Computed values

splitting of a free HfCl3(O2CH) molecule into neutral HfCl2(O2CH) and Cl fragments
functional: CCSD(T)//ωB97X-D3(BJ)
remark: not checked against measurements
bond dissociation energy at 0 K: 5.19 eV

gas-phase dissociation SeH(NEt2) → Se(NEt2) + H
functional: B2GP-PLYP-D3(BJ)//ωB97X-D3(BJ)
remark: not checked against measurements
bond dissociation energy at 0 K: 2.58 eV

gas-phase dissociation TeCl(NEt2) → Te(NEt2) + Cl
functional: CCSD(T)//ωB97X-D3(BJ)
remark: not checked against measurements
bond dissociation energy at 0 K: 2.72 eV

gas-phase dissociation AlMe2(OCH2CF3) → AlMe2 + OCH2CF3
functional: CCSD(T)//ωB97X-D3(BJ)
remark: not checked against measurements
bond dissociation energy at 0 K: 5.29 eV

gas-phase dissociation Sb(SiMe3)Cl2 → SbCl2 + SiMe3
functional: CCSD(T)//ωB97X-D3(BJ)
remark: not checked against measurements
bond dissociation energy at 0 K: 2.54 eV

gas-phase dissociation Pt(MeCp) → Pt + MeCp
functional: CCSD(T)//ωB97X-D3(BJ)
remark: not checked against measurements; a ground state's spin is unsure
bond dissociation energy at 0 K: 2.70 eV

gas-phase dissociation NbCl5(OMe2) → NbCl5 + Me2O
functional: PBE0-D3(BJ)//ωB97X-D3(BJ)
remark: not checked against measurements
bond dissociation energy at 0 K: 0.69 eV

the gas-phase dissociation Y(NH2)(NMe2)2 → Y(NH2)(NMe2) + NMe2
functional: r²SCAN-D4//ωB97X-D3(BJ)
remark: not checked against measurements
bond dissociation energy at 0 K: 3.33 eV

gas-phase dissociation BMe2(CH2SiMe3) → BMe2 + CH2SiMe3
functional: CCSD(T)//ωB97X-D3(BJ)
remark: not checked against measurements
bond dissociation energy at 0 K: 4.51 eV

gas-phase dissociation CrO2(OH)(OiPr) → CrO(OH)(OiPr) + O
functional: B2GP-PLYP-D3(BJ)//ωB97X-D3(BJ)
remark: not checked against measurements; the double hybrid and the other functionals disagree; spin-contaminated
bond dissociation energy at 0 K: 6.18 eV

gas-phase dissociation NbPhF4 → NbPhF3 + F
functional: ωB97M-V//ωB97X-D3(BJ)
remark: not checked against measurements
bond dissociation energy at 0 K: 5.32 eV

gas-phase dissociation CoCp(CO)(OH2) → CoCp(OH2) + CO
functional: ωB97M-V//ωB97X-D3(BJ)
remark: not checked against measurements; a ground state's spin is unsure
bond dissociation energy at 0 K: 1.25 eV

gas-phase dissociation WO2(NEt2)2 → WO2(NEt2) + NEt2
functional: ωB97M-V//ωB97X-D3(BJ)
remark: not checked against measurements
bond dissociation energy at 0 K: 3.82 eV

the gas-phase dissociation Ti(NMe2)3(OSiH3) → Ti(NMe2)2(OSiH3) + NMe2
functional: B2GP-PLYP-D3(BJ)//ωB97X-D3(BJ)
remark: not checked against measurements
bond dissociation energy at 0 K: 3.57 eV

the gas-phase dissociation La(tBu)Cl2 → La(tBu)Cl + Cl
functional: CCSD(T)//ωB97X-D3(BJ)
remark: not checked against measurements
bond dissociation energy at 0 K: 5.32 eV

the gas-phase dissociation Pt(CO)3(NMe3) → Pt(CO)3 + NMe3
functional: PBE0-D3(BJ)//ωB97X-D3(BJ)
remark: not checked against measurements
bond dissociation energy at 0 K: 0.42 eV

de-tert-butylation of Sc(tBu)Cl2 to ScCl2 in the gas phase, with release of tBu
functional: B2GP-PLYP-D3(BJ)//ωB97X-D3(BJ)
remark: not checked against measurements
bond dissociation energy at 0 K: 2.79 eV

gas-phase dissociation PtF(acac) → Pt(acac) + F, acac: acetylacetonato
functional: B2GP-PLYP-D3(BJ)//ωB97X-D3(BJ)
remark: not checked against measurements
bond dissociation energy at 0 K: 4.40 eV

removal of CO from gaseous IrF(CO)3 to leave IrF(CO)2
functional: CCSD(T)//ωB97X-D3(BJ)
remark: not checked against measurements
bond dissociation energy at 0 K: 1.32 eV

the gas-phase dissociation TaF5(AsH3) → TaF5 + AsH3
functional: CCSD(T)//ωB97X-D3(BJ)
remark: not checked against measurements
bond dissociation energy at 0 K: 0.45 eV

removal of CO from gaseous Fe(CO)4(N2) to leave Fe(CO)3(N2)
functional: r²SCAN-D4//ωB97X-D3(BJ)
remark: not checked against measurements; the double hybrid and the other functionals disagree
bond dissociation energy at 0 K: 1.52 eV

gas-phase dissociation CoCp(C2Me2)(CO) → CoCp(C2Me2) + CO, C2Me2: 2-butyne
functional: ωB97M-V//ωB97X-D3(BJ)
remark: not checked against measurements; the double hybrid and the other functionals disagree; a ground state's spin is unsure
bond dissociation energy at 0 K: 0.56 eV

gas-phase dissociation Co(CO)(NO)(py) → Co(CO)(py) + NO, py: pyridine
functional: PBE0-D3(BJ)//ωB97X-D3(BJ)
remark: not checked against measurements
bond dissociation energy at 0 K: 1.81 eV

removal of NiPr2 from gaseous SbH2(NiPr2) to leave SbH2
functional: CCSD(T)//ωB97X-D3(BJ)
remark: not checked against measurements
bond dissociation energy at 0 K: 1.99 eV